First-principles data

- monoclinic CrRh2Te4(110) [C2/m], film 7.5 angstroms in thickness: PBEsol work function 4.79 eV
- hexagonal Ca3WN3(0001) [P6_3/m], film 5.0 angstroms in thickness: PBEsol (remark: doubtful: the reference from which the result counts may be unsound) surface energy 0.71 J/m^2
- Sr6Au9Ag3Al10Cd2 [P2], close pair: HSE06 (remark: doubtful: it includes the strain energy of another functional's geometry) pair interaction energy (negative = attractive) 0.068 eV
- Zr2ZnIn, (100) film, about 11 Å thick ({110} on the underlying tetragonal axes): optPBE-vdW N(E) within ~0.2 eV of EF 1.015 states/eV per atom
- VFePt2 [Pmmn]: PBEsol (remark: doubtful) N(E) within ~0.2 eV of EF 0.606 states/eV per atom, degree of spin polarisation around EF -20.32 %, VRH shear modulus G 120.1 GPa, Hill-averaged Young's modulus 308.8 GPa, maximum site-projected spin moment 2.478 μ_B, Poisson's ratio νH in the Hill approximation 0.286
- Pd2NiAu [P4/mmm]: MACE-MPA-0 (machine-learned potential) VRH shear modulus G 48.85 GPa, Hill-averaged Young's modulus 132.7 GPa, elastic constant C11 204.2 GPa, elastic constant C12 107.0 GPa, elastic constant C13 148.9 GPa, elastic constant C33 201.3 GPa
- tetragonal LaCoIrGe2(100) [I-4m2], film 4.1 angstroms in thickness: r²SCAN average nearest-neighbor distance ⟨dNN⟩ 2.408 angstrom, extent of the slab's atomic coordinates along the surface normal 3.310 angstrom, shortest interatomic distance 2.364 angstrom
- orthorhombic YTiNO2 [I2_12_12_1], S_{N} defect, 1 in every 8 substituted: PBEsol ΔE_sub 1.62 eV
- orthorhombic CdZn2S3 [Imm2], Zn_{Cd} (q = 0) defect, vs. pure elements, 30 atoms/cell: r2SCAN+D3(BJ)-ATM formation energy E_f -0.29 eV
- hexagonal TaCu2(11-20) [P6/mmm], film 10.5 angstroms in thickness: rev-vdW-DF2 N(E) within ~0.2 eV of EF 0.767 states/eV per atom
- rhombohedral barium hexafluoroplumbate(IV) [R-3], (11-20) slab, film 7.4 angstroms in thickness: r²SCAN average nearest-neighbor distance ⟨dNN⟩ 2.160 angstrom, extent of the slab's atomic coordinates along the surface normal 6.809 angstrom, shortest interatomic distance 2.059 angstrom
- trigonal Cd2ZnSSe2(11-20) [P3m1], film 6.2 angstroms in thickness: r²SCAN surface energy 0.42 J/m^2
- hexagonal BaCa3Pd(10-10) [P6_3/mmc], film 7.0 angstroms in thickness: vdW-DF2 (remark: doubtful: it includes the strain energy of another functional's geometry) surface energy 0.35 J/m^2
- vacancy-ordered double perovskite cesium hexabromotellurate(IV), V_{Cs} (q = 0) defect, 36-atom supercell: r²SCAN (remark: doubtful: the cell's symmetry or starting geometry may have kept it from a lower structure) maximum site-projected spin moment 0.035 μ_B
- triclinic SrAu11Cu [P-1], V_{Au} (q = 0) defect (next to 8 Au and 2 Cu), vs. pure elements, 26 atoms/cell: HSE06 (remark: doubtful: it includes the strain energy of another functional's geometry) formation energy E_f 0.97 eV
- Au2ZnGa2 [P63/mmc], Ag substituting for Au, 1 in 12: r²SCAN N(E) within ~0.4 eV of EF 0.345 states/eV per atom
- orthorhombic BeHgS2(100) [Pna2_1], film 6.4 angstroms in thickness: HSE06 valence band maximum below the vacuum level 6.73 eV
- cubic wolfram [Im-3m]: HSE06 N(E) within ~0.4 eV of EF 0.341 states/eV per atom
- orthorhombic Ca4AuGa3 [Pmm2], V_{Ca} (q = 0) defect (next to 2 Au and 5 Ga), vs. pure elements, 32 atoms/cell: PBEsol formation energy E_f 2.26 eV
- Pd2InGa [P63/mmc], (11-20) surface, 8.3 Å film: optPBE-vdW (remark: doubtful: it includes the strain energy of another functional's geometry) surface energy 1.14 J/m^2
- cubic Ta15W [Pm-3m], vanadium atom occupying a tantalum lattice site (site 1 of 4), 1 in every 30 substituted: SevenNet-l3i5 (machine-learned potential) ΔE_sub 0.41 eV
- manganese disulphide, Fe_{Mn} defect in a sheet, dopant: Fe, 8.33%: PBEsol work function 5.67 eV
- tetragonal Hf2GeAs3 [P-4m2], V_{Hf} (q = 0) defect, 24-atom supercell: optB86b-vdW (remark: doubtful: the average over energy may be far from the value at the Fermi level itself, and can even change the other way) N(E) within ~0.4 eV of EF 0.382 states/eV per atom
- Ni3Sn2Sb [Cmcm], (110) surface, 17.7 Å film: r2SCAN+rVV10 work function 4.69 eV